Calculated properties

[r²SCAN] (101)-oriented tetragonal VAuAl surface (P4/nmm, #129), Al termination above V: on-site magnetic moment μ of the outermost V atoms = 2.01 μB
[r²SCAN with HSE06 band edges] boron subarsenide (B6As), O substitutional on As (O_As), defect formation energy minimized over growth conditions: charge-state +1 formation energy (E_F at the VB maximum) = 3.17 eV, charge-state 0 formation energy (E_F at the VB maximum) = 3.89 eV, charge-state -1 formation energy (E_F at the VB maximum) = 6.21 eV
[r²SCAN] polar orthorhombic HfO2 (Pca2_1, #29), defect pair of an Al substitutional on Hf and a Zr substitutional on Hf (Al_Hf–Zr_Hf) (remark: the host may rearrange around Al_Hf(+1)): pairing energy (Al_Hf^{+} + Zr_Hf^{0} → (Al_Hf-Zr_Hf)^{+}, positive means attraction) = 0.05 eV
[r²SCAN] MgZrZn3 (Cmcm), (021) surface, ending in Zn (out of ZrZn) over Zr (out of ZrZn) and Zn: outward shift δz of outer Zn atoms with respect to mid-slab = 0.12 angstrom
[r²SCAN with HSE06 band edges] wurtzite-kesterite Cu2ZnSiS4, Si antisite on the Zn site (Si_Zn) (remark: further charges may be stable): emission FWHM at 300 K for electron capture in charge state +2 = 0.46 eV
[r²SCAN with HSE06 band edges] monoclinic Sr5Ga6O14 (P2_1/c, #14), O vacancy (V_O), at (0.1, 0.18, 0.84), Wyckoff 4e, for the growth condition that minimizes the defect's E_f (remark: further charges may be stable): formation energy with the Fermi level at midgap = 0.46 eV
[r²SCAN] β-Ga2O3 (C2/m, #12), defect pair of a Be substitutional on Ga and a Cl substitutional on O (Be_Ga–Cl_O): energy of the lowest-lying structure found with net charge 0 and pair distance 3.3 Å, referenced to the closest pair = 1.05 eV, energy of the lowest-lying structure found with net charge 0 and pair distance 3.55 Å, referenced to the closest pair = 1.12 eV, energy of the lowest-lying structure found with net charge 0 and pair distance 4.29 Å, referenced to the closest pair = 0.97 eV, energy of the lowest-lying structure found with net charge 0 and pair distance 4.49 Å, referenced to the closest pair = 1.08 eV
[r²SCAN+rVV10 with HSE06 band edges] RbMgAsI6 (P312), interstitial H, in the growth that favours it most: charge-state +1 formation energy (E_F at the VB maximum) = 0.13 eV, charge-state 0 formation energy (E_F at the VB maximum) = 1.31 eV, charge-state -1 formation energy (E_F at the VB maximum) = 2.77 eV